DFT results

amorphous InGaZnO4 (cooled at 3 K/ps), O atom (neighbours Ga at 1.83 Å (which has 4 O), Zn at 2.01 Å (4 O), Zn at 2.05 Å (5 O), Zn at 2.30 Å (5 O)), defect-free, quenched sample 8, 1 eV broadening, energy scale calibrated to ZnO's measured peak | r2SCAN with half a core hole (remark: such values missed their lab check; a learned potential made the glass) | leading-edge position of the O K-edge XAS at σ_abs = 0.25 Mb: 532.26 eV | intensity-weighted mean energy of the O K-edge absorption (528–548 eV): 538.86 eV | E_peak (O K-edge XAS, peak 1 of 4): 534.2 eV | energy of the 2nd of 4 maxima in the oxygen K-edge X-ray absorption spectrum: 536.1 eV | O K-edge absorption peak energy (3rd of 4 peaks): 539.5 eV | energy position of peak 4 of 4 in the O K-edge X-ray absorption near-edge structure: 542.1 eV
amorphous gallium-zinc oxide (2:1 Ga:Zn), O atom (of a hydroxyl; neighbours Ga at 1.90 Å (which has 4 O), Zn at 2.11 Å (5 O), Zn at 2.14 Å (5 O); H at 1.000 Å; 1.0 Å from the defect) at interstitial H (charge +1; as a hydroxyl; nearest metals Ga at 2.3 Å, Zn at 2.4 Å, Ga at 2.5 Å, Ga at 2.5 Å and Zn at 2.6 Å), 1 eV broadening, energy scale calibrated to ZnO's measured peak | r2SCAN with a full core hole (remark: such values missed their lab check; a learned potential made the glass) | leading-edge position of the O K-edge XAS at σ_abs = 0.25 Mb: 533.84 eV | intensity-weighted mean energy of the O K-edge absorption (528–548 eV): 539.73 eV | E_peak (O K-edge XAS, peak 1 of 2): 537.7 eV | energy of the 2nd of 2 maxima in the oxygen K-edge X-ray absorption spectrum: 540.0 eV